{"formula": "HO2 adsorbed on bare Cu(111)", "case": "coverage 1.14 per nm², intact", "xc": "rev-vdW-DF2", "remark": "at best metastable, as a reacted form is lower in r2SCAN+rVV10", "closest bonding distance of adsorbate O to surface Cu [Å]": 1.98}